Compound & Space group & System & Method & Remark & Result \\
\hline
MnCsI$_3$ & P6$_3$/mmc & - & HSE06 & - & ε$_∞$ 3.78; index of refraction 1.94; birefringence magnitude 0.049; R (below E$_g$) 0.103; electronic polarizability α$_e$ 22.8 Å³ per formula unit \\
PbAl2S4 & Cccm & - & r2SCAN & - & phonon free energy F$_{ph}$(50 K) 43 meV atom⁻¹; phonon free energy F$_{ph}$(100 K) 39 meV atom⁻¹; phonon free energy F$_{ph}$(200 K) 21 meV atom⁻¹; phonon free energy F$_{ph}$(298 K) -6 meV atom⁻¹; phonon free energy F$_{ph}$(600 K) -128 meV atom⁻¹; phonon free energy F$_{ph}$(1000 K) -349 meV atom⁻¹ \\
La$_4$O$_4$Se$_2$S & Amm2 & CB electrons & HSE06 + spin-orbit coupling & - & maximum PF/τ at 300 K with a Seebeck coefficient of at least 100 μV/K in magnitude 11 ×10¹⁰ W/(m K² s) \\
fingerite (V$_6$Cu$_{11}$O$_{26}$) & - & - & r2SCAN & - & average second-order on-site IFC of Cu atoms 190 N/m; average second-order on-site IFC of V atoms 705 N/m; average second-order on-site IFC of O atoms 230 N/m \\
cubic TiS$_2$ & Fd-3m & - & r2SCAN + spin-orbit coupling & The undoped crystal's own electrons and holes change the coefficient by 10 μV/K or more up to 10¹⁹ per cm³ at 300 K, up to 10²⁰ at 600 K and up to 10²⁰ at 900 K, and the second set's often at heavier doping and lower temperature too. Those values, of which some even have their sign reversed, hang on the gap, and on giving electrons and holes the same relaxation time. r2SCAN usually makes a gap too narrow. HSE06 gives these bands a gap of 0.23 eV & ratio of electrical conductivity to relaxation time at 300 K without doping 2.0 ×10¹⁸ per Ω m s; ratio of electrical conductivity to relaxation time at 600 K without doping 4.9 ×10¹⁸ per Ω m s; ratio of electrical conductivity to relaxation time at 900 K without doping 8.9 ×10¹⁸ per Ω m s \\
PtLa$_2$O$_4$ & Cmce & - & r2SCAN & - & average second-order on-site IFC of La atoms 209 N/m; average second-order on-site IFC of Pt atoms 283 N/m; average second-order on-site IFC of O atoms 152 N/m \\
YCu2InO4 & P-3m1 & - & r2SCAN & - & E$_{form}$ -1.94 eV per atom \\
Pd$_3$Si & Pnma & - & r2SCAN & - & phonon free energy F$_{ph}$(50 K) 33 meV atom⁻¹; phonon free energy F$_{ph}$(100 K) 29 meV atom⁻¹; phonon free energy F$_{ph}$(200 K) 10 meV atom⁻¹; phonon free energy F$_{ph}$(298 K) -19 meV atom⁻¹; phonon free energy F$_{ph}$(600 K) -152 meV atom⁻¹; phonon free energy F$_{ph}$(1000 K) -387 meV atom⁻¹ \\
KF & Fm-3m & - & r2SCAN & - & constant-volume specific heat (Cv, 298 K) 0.810 J/(g K) \\
Sc$_2$CaS$_4$ & Pnma & holes & HSE06 + spin-orbit coupling & - & peak relaxation-time-normalized power factor at 300 K 5.1 ×10¹⁰ W/(m K² s); peak relaxation-time-normalized power factor at 600 K 13 ×10¹⁰ W/(m K² s); peak relaxation-time-normalized power factor at 900 K 24 ×10¹⁰ W/(m K² s) \\
V$_4$SrK$_2$O$_{12}$ & P4/nbm & - & r2SCAN & - & static dielectric constant ε$_0$ 8.2 \\
HfLa$_2$SrO$_6$ & R3 & CB electrons & r2SCAN + spin-orbit coupling & - & S at carrier concentration 1e+18 cm⁻³ and T = 900 K -677 μV/K; S at carrier concentration 1e+19 cm⁻³ and T = 900 K -480 μV/K; S at carrier concentration 1e+20 cm⁻³ and T = 900 K -291 μV/K; S at carrier concentration 1e+21 cm⁻³ and T = 900 K -146 μV/K \\
V$_2$FeAg$_2$RbO$_8$ & P-3 & at a temperature of 300 K & r2SCAN+U & - & median mean free path of heat-carrying phonons 24 nm; v$_{median}$ of heat-carrying phonons 2.2 km s⁻¹; median phonon lifetime (heat-carrying modes) 11 ps \\
Al$_9$Co$_2$ & P2$_1$/c & at a temperature of 300 K & r2SCAN & - & third-order force as a percentage of the second-order force for classical thermal displacements 16; percent 4-phonon contribution to τ⁻¹ of heat-carrying phonons 5; tunnelling contribution as a percentage of thermal conductivity 10 \\
Zr$_2$NiS$_4$ & Cm & - & r2SCAN & - & centroid of the phonon DOS 226 1/cm; T$_D$ derived from the average phonon frequency 434 K; maximum phonon gap 7 1/cm; zero-point energy (ZPE) 42.1 meV atom⁻¹; constant-volume specific heat (Cv, 298 K) 0.423 J/(g K) \\
AlGaZnTe$_4$ & I-4 & holes & HSE06 + spin-orbit coupling & - & S at carrier concentration 1e+18 cm⁻³ and T = 600 K 576 μV/K; S at carrier concentration 1e+19 cm⁻³ and T = 600 K 379 μV/K; S at carrier concentration 1e+20 cm⁻³ and T = 600 K 193 μV/K; S at carrier concentration 1e+21 cm⁻³ and T = 600 K 68 μV/K \\
Mg$_3$N$_2$ & Ia-3 & - & r2SCAN & - & wavenumber of the highest-lying longitudinal polar phonon 677 1/cm \\
weberite-type TaSm$_3$O$_7$ & Cmcm & - & r2SCAN & has imaginary modes & ε$_∞$ 4.37; index of refraction 2.09; birefringence magnitude 0.038; R (below E$_g$) 0.125; electronic polarizability α$_e$ 19.4 Å³ per formula unit; wavenumber of the highest-lying longitudinal polar phonon 699 1/cm \\
IrSF & R3m & at a temperature of 600 K & r2SCAN+rVV10 & - & third-order force as a percentage of the second-order force for classical thermal displacements 20; percent 4-phonon contribution to τ⁻¹ of heat-carrying phonons 12; tunnelling contribution as a percentage of thermal conductivity 1 \\
LiLa2TaO6 & P21/c & holes & HSE06 + spin-orbit coupling & - & S at carrier concentration 1e+18 cm⁻³ and T = 600 K 833 μV/K; S at carrier concentration 1e+19 cm⁻³ and T = 600 K 635 μV/K; S at carrier concentration 1e+20 cm⁻³ and T = 600 K 436 μV/K; S at carrier concentration 1e+21 cm⁻³ and T = 600 K 238 μV/K \\
ZnHoCsSe$_3$ & Cmcm & - & r2SCAN+rVV10 and r2SCAN & - & effective longitudinal optical phonon frequency 21 meV \\
Sn$_2$FeF$_6$ & P-1 & - & r2SCAN+U+rVV10 and HSE06 & - & strongest infrared line wavenumber 84 1/cm; absolute infrared intensity of the most intense band 583 km/mol; IR intensity summed over all modes 2861 km/mol; wavenumber of the highest-lying longitudinal polar phonon 464 1/cm \\
Tl3SbS4 & P-1 & - & r2SCAN and r2SCAN+rVV10 & - & ε$_∞$ 7.49; ionic part of the relative permittivity 15.0; index of refraction 2.74; birefringence magnitude 0.080; R (below E$_g$) 0.216; electronic polarizability α$_e$ 36.0 Å³ per formula unit \\
corundum-type Ta$_2$Mg$_4$O$_9$ & - & - & HSE06 & - & ε$_∞$ 3.47; index of refraction 1.86; birefringence magnitude 0.020; R (below E$_g$) 0.091; electronic polarizability α$_e$ 17.4 Å³ per formula unit \\
CdZnSn2Sb4 & I-4 & - & r2SCAN+rVV10 & - & Sb c-axis RMS displacement at 298 K 0.118 Å; 298 K rms displacement ⟨u_⊥c²⟩^(1/2) of antimony atoms 0.117 Å \\
Na3Ba2B6O12F & P63/m & - & r2SCAN & - & phonon cutoff frequency 1573 1/cm; centroid of the phonon DOS 523 1/cm; T$_D$ derived from the average phonon frequency 1004 K; maximum phonon gap 180 1/cm; zero-point energy (ZPE) 97.3 meV atom⁻¹; constant-volume specific heat (Cv, 298 K) 0.622 J/(g K) \\
TiPtGa & P63/mmc & - & r2SCAN & - & average vibrational frequency of the titanium atoms 192 1/cm; average vibrational frequency of the platinum atoms 105 1/cm; average vibrational frequency of the gallium atoms 177 1/cm \\
K3SbSe4 & R3c & electrons & r2SCAN + spin-orbit coupling & - & S at carrier concentration 1e+18 cm⁻³ and T = 900 K -626 μV/K; S at carrier concentration 1e+19 cm⁻³ and T = 900 K -428 μV/K; S at carrier concentration 1e+20 cm⁻³ and T = 900 K -239 μV/K; S at carrier concentration 1e+21 cm⁻³ and T = 900 K -84 μV/K \\
ScTlSe$_2$ & R-3m & - & r2SCAN+rVV10 & - & root-mean-square displacement of Tl along one axis at 0 K 0.045 Å; root-mean-square displacement of Sc along one axis at 0 K 0.048 Å; root-mean-square displacement of Se along one axis at 0 K 0.043 Å \\
SrMoF5 & C2/c & - & r2SCAN+U & - & average vibrational frequency of the strontium atoms 146 1/cm; average vibrational frequency of the molybdenum atoms 235 1/cm; average vibrational frequency of the fluorine atoms 265 1/cm \\
MoLaO$_4$F & C2/m & - & r2SCAN & - & Fröhlich polaron constant α of conduction electrons 4.64; electron polaron stabilization energy 250 meV; polaron mass for electrons 5.2 m_e; hole Fröhlich parameter α$_h$ 13.2; effective longitudinal optical phonon frequency 50 meV \\
NaBa2IO6 & Fm-3m & holes & HSE06 + spin-orbit coupling & - & S at carrier concentration 1e+18 cm⁻³ and T = 600 K 829 μV/K; S at carrier concentration 1e+19 cm⁻³ and T = 600 K 630 μV/K; S at carrier concentration 1e+20 cm⁻³ and T = 600 K 432 μV/K; S at carrier concentration 1e+21 cm⁻³ and T = 600 K 235 μV/K \\